First-principles data

the reaction AlCl₃* → AlCl₂* + Cl* on Al-terminated D023-ZrAl₃(110) was studied in optB88-vdW//rev-vdW-DF2 (remark: this method puts whole depositions too far uphill), where its energy change of the surface reaction, each species adsorbed on its own equals 0.02 eV.